Simulation summary

LDA (VWN) run on CsTiICl2 (P4/mmm), [100] axis strained by -2.25%, remaining dimensions unchanged finished: calculated electronic band gap = 0.00 eV
PET-OMAD-S (machine-learned potential) run on Ba2ZrTiTe6 (P-3m1) (remark: without LO-TO splitting) finished: top zone-centre optical mode = 243 cm-1